- GaAlSe3 (Cmc2_1): rVV10 heat of formation -0.67 eV/atom
- BaCdOSe (P6_3mc), Al_Cd center, 1 out of 8: vdW-DF2 theoretical max. energy gap near E_F 1.462 eV, theoretical HOMO-LUMO energy gap ΔE_HL 0.000 eV
- MgAg2GeS4 (100) (I-4), film 8.5 angstroms in thickness: LDA (remark: doubtful: it includes the strain energy of another functional's geometry) γ_surf 0.71 J/m²
- Ba2LaO3 (001) (Immm), film 11.5 angstroms in thickness: BEEF-vdW work function φ 2.71 eV